When a substitutional fluorine impurity at the oxygen site in barium metatantalate in P-31m is calculated with r2SCAN with HSE06 band edges, the charge-state transition level (+/0) referenced to the VBM is 4.71 eV, the charge-state transition level (+/0) under the CBM is 1.22 eV, the charge-state transition level (0/-) referenced to the VBM is 4.76 eV and the charge-state transition level (0/-) under the CBM is 1.18 eV.

We ran r2SCAN+rVV10 on the (10-11) surface of La3ZnN in R-3c (ending in La over LaZn) and found that its workfunction is 3.14 eV.

When a random solid solution of ZrGe0.9Si0.1O4 in I41/a is calculated with DFT-r2SCAN, the E_mix is 1.6 meV atom⁻¹, the regular-solution coefficient of the mixing energy is 0.108 eV per shared site, the ρ is 5.93 g/cc and the relative volume deviation from Vegard's law is 0.0 %.

We ran DFT-r2SCAN on the (10-1) surface of Ti3CO3 in P21/m (ending in O over O and 3 Ti) and found that its surface relaxation Δz of the outer O atoms (relative to the slab center, outward positive) is -0.15 Å.

We ran r2SCAN+rVV10 with HSE06 band edges on a scandium vacancy in BiScTe3 in R3m (remark: further charges may be stable) and found that its charge-state transition level (+/3-) referenced to the VBM is 0.13 eV and its charge-state transition level (+/3-) under the CBM is 1.16 eV.

We ran r2SCAN+rVV10 on NaCl-type barium telluride(210) surface (outermost layer half a plane of BaTe, subsurface BaTe) and found that its calculated Eg,surf is 1.66 eV.

When interstitial H in MgHg3Te4 in P-43m (in the growth that favours it most) is calculated with r2SCAN+rVV10 with HSE06 band edges, the defect formation energy E^f for a mid-gap Fermi level is 1.47 eV.

When B2 rhodium aluminide(111) surface in Pm-3m (outermost layer half a plane of Rh, subsurface Al) is calculated with DFT-r2SCAN, the workfunction is 4.70 eV.